First-principles data

[AM05] tetragonal Co-Ni-Al compound CoNiAl₂ (P4/mmm): net magnetic moment μ = 0.12 μ_B/atom
[DFT (PBEsol)] tetragonal Nb-Ru-Co-Al compound NbRuCoAl (P4mm), biaxially strained by -0.8% in the (001) plane: mean density of states in a window of roughly ±0.2 eV centred on EF = 0.753 states/eV per atom, average vF = 2.850 10⁵ m/s, E_strain = 2.178 meV/atom, mean in-plane stress (negative in compression) = -2.706 GPa
[DFT (r2SCAN)] trigonal Pt₃Ni₄Ge₃Si (P3m1), biaxially strained by +1.6% in the (0001) plane (remark: doubtful): unit-cell parameter c = 11.55 Å
[DFT (PBE)] monoclinic ordered Hg₀.₅Zn₀.₅Ga₂S₄ (C2), at 1.5 GPa: directionally averaged hole effective mass (harmonic mean) = 0.454 mₑ
[MEAM (force field)] monoclinic Fe-Co-Ni compound Fe₇Co₆Ni (P2/m) (remark: without LO-TO splitting): highest Γ-point phonon frequency = 300 cm^-1
[PET-OMat-S (machine-learned potential)] tetragonal Fe-Pt-Ni compound Fe₂PtNi₂ (I4mm): V/N = 12.3 A^3/atom
[DFT (r2SCAN)] PtCoSi (F-43m): mean density of states in a window of roughly ±0.2 eV centred on EF = 0.436 states/eV per atom, average vF = 6.665 10⁵ m/s, VRH shear modulus G = 83.78 GPa, Young's modulus (Voigt–Reuss–Hill average) = 223.1 GPa, C11 = 385.7 GPa, C12 = 138.4 GPa
[DFT-LDA] orthorhombic Rh-Ni-Cu compound RhNi₂Cu (Cmmm): heat of formation = 0.05 eV/atom
[DFT (PBE)] orthorhombic Y-Zr-Ni-Al compound YZr₂Ni₃Al₃ (Amm2): V/N = 16.8 A^3/atom
[vdW-DF-C09] Ga5P3As2 (R3m): CBM effective mass = 0.07 mₑ
[DFT (PBEsol)] tetragonal gallium aluminum phosphide (GaAl₂P₃) (I4̄m2), biaxially strained by -1% in the (100) plane: directionally averaged hole effective mass (harmonic mean) = 0.320 mₑ, E_strain = 2.362 meV/atom, mean in-plane stress (negative in compression) = -1.807 GPa
[DFT (PBE)] cubic ordered Al₀.₇₅Sc₀.₂₅N (P4̄3m): theoretical density = 3.252 g/cc, average nearest-neighbor distance = 1.946 Å, unit-cell edge length a = 4.529 Å, mean distance between the aluminum site and the 4 closest atoms = 1.930 Å
[MACE-MPA-0 (machine-learned potential)] orthorhombic La-Mn-Fe compound LaMnFe (Imma): heat of formation = 0.13 eV/atom
[r2SCAN+rVV10] orthorhombic hafnium titanium vanadium oxide (HfTi₂VO₈) (Imm2): net magnetic moment μ = 0.08 μ_B/atom
[DFT (PBEsol)] anti-La2O3-type Mg₃Sb₂: unit-cell edge length a = 4.555 Å, unit-cell parameter c = 7.182 Å, theoretical density = 4.071 g/cc, average nearest-neighbor distance = 2.877 Å [expt.: a = 4.58, c = 7.24 Å (La2O3 type), density 4.01 g/cm³ (α, calculated from X-ray cell)]
[SevenNet-0 (machine-learned potential)] orthorhombic BaTiTe₂H₂ (Pmm2), +2.25% biaxial strain in (100), no Poisson relaxation: E_strain = 7.748 meV/atom, mean in-plane stress (negative in compression) = 2.538 GPa
[rev-vdW-DF2] orthorhombic calcium zinc fluoride (Ca₂ZnF₆) (Immm) (remark: doubtful: it includes the strain energy of another functional's geometry): heat of formation = -3.41 eV/atom
[DFT (PBE)] rutile cobalt(II) fluoride: calculated Eg = 0.00 eV
[DFT-LDA] rhombohedral titanium iridium oxide (TiIrO₃) (R3): net magnetic moment μ = 0.00 μ_B/atom
[PBE0@PBE] orthorhombic HfSi₂N₄ (Imma): calculated Eg = 2.58 eV
[LDA (VWN)] trigonal W-Mo compound WMo₂ (P3̄m1), uniaxial [0001] strain of +3%: calculated Eg = 0.00 eV
[DFT (PBEsol)] tetragonal tantalum niobium sulfide (TaNbS₅) (I4mm): mean density of states in a window of roughly ±0.2 eV centred on EF = 0.451 states/eV per atom
[DFT (r2SCAN)] orthorhombic potassium copper niobium selenide (KCu₂NbSe₄) (Ama2) (remark: doubtful): directionally averaged hole effective mass (harmonic mean) = 0.959 mₑ
[DFT (PBEsol)] polar orthorhombic zirconia, biaxially strained by -1% in the (001) plane: calculated Eg = 3.85 eV [expt.: unstrained ZrO2 (phase not stated): band gap 5.8 eV]